Simulation summary

| compound | functional | valence offset (film less substrate) [eV] | conduction offset (film less substrate) [eV] |
|---|---|---|---|
| BaTe(100) [Fm-3m]/MoTe2(0001) [P63/mmc] interface | r²SCAN+rVV10 with HSE06 band edges | 0.165 | 1.00 |